First-principles data

* Fe5Pb (space group P4/mmm), FM spin arrangement: vdW-DF electronic DOS in a window of about ±0.4 eV centered on the Fermi energy 0.830 states/eV per atom, spin polarization around the Fermi energy -28.23 %, maximum atom-resolved spin moment 2.570 Bohr magnetons
* MoSn3S8 (space group P3m1): rev-vdW-DF2 electronic DOS in a window of about ±0.4 eV centered on the Fermi energy 0.229 states/eV per atom
* Mn2Al5Ga (space group Pbam): DFT-PBEsol (remark: not the ground state) electronic DOS in a window of about ±0.4 eV centered on the Fermi energy 0.564 states/eV per atom, polycrystalline shear modulus in the Voigt-Reuss-Hill approximation 63.04 GPa, Young's modulus E in the Hill approximation 158.2 GPa, maximum atom-resolved spin moment 2.214 Bohr magnetons, νH 0.255, longitudinal wave velocity of the polycrystalline aggregate 6.391 km/s
* PbAs (space group C2/m): r²SCAN+rVV10 electronic DOS in a window of about ±0.4 eV centered on the Fermi energy 0.191 states/eV per atom
* FeZn6 (space group Fm-3m), no spin: DFT-HSE06 electronic DOS in a window of about ±0.4 eV centered on the Fermi energy 0.275 states/eV per atom
* Sn7Si2C3 (space group P3m1), under 6 GPa: DFT-HSE06 electronic DOS in a window of about ±0.4 eV centered on the Fermi energy 0.316 states/eV per atom
* Zr3TaC2 (space group Pm): DFT-PBEsol electronic DOS in a window of about ±0.4 eV centered on the Fermi energy 0.754 states/eV per atom
* Rb2MoWCl12 (space group R-3m), (0001) in-plane biaxial strain of +4.5%: DFT-PBEsol (remark: doubtful: the average over energy may be far from the value at the Fermi level itself, and can even change the other way) electronic DOS in a window of about ±0.4 eV centered on the Fermi energy 0.562 states/eV per atom
* V4Nb2MoWS16 (space group Amm2): rVV10 electronic DOS in a window of about ±0.4 eV centered on the Fermi energy 0.473 states/eV per atom, spin polarization around the Fermi energy -18.09 %, maximum atom-resolved spin moment 0.859 Bohr magnetons
* HgSnAs2 (space group Pmn21): DFT-PBEsol (remark: doubtful) electronic DOS in a window of about ±0.4 eV centered on the Fermi energy 0.137 states/eV per atom
* LuSe5 (space group Cmcm), (010) in-plane biaxial strain of -3%: TM electronic DOS in a window of about ±0.4 eV centered on the Fermi energy 0.379 states/eV per atom
* Ni8AuPdSn2 (space group P3m1): DFT-HSE06 electronic DOS in a window of about ±0.4 eV centered on the Fermi energy 0.553 states/eV per atom
* In3Al4P4Bi3 (space group R3m): DFT-PBEsol electronic DOS in a window of about ±0.4 eV centered on the Fermi energy 0.345 states/eV per atom
* NbW3S4Se4 (space group Imm2): r²SCAN+rVV10+SOC electronic DOS in a window of about ±0.4 eV centered on the Fermi energy 0.290 states/eV per atom
* SnSi2O4 (space group Pmc21): DFT-PBEsol electronic DOS in a window of about ±0.4 eV centered on the Fermi energy 0.127 states/eV per atom
* Ti4Al2CN (space group P-31m): SCAN+rVV10 electronic DOS in a window of about ±0.4 eV centered on the Fermi energy 0.405 states/eV per atom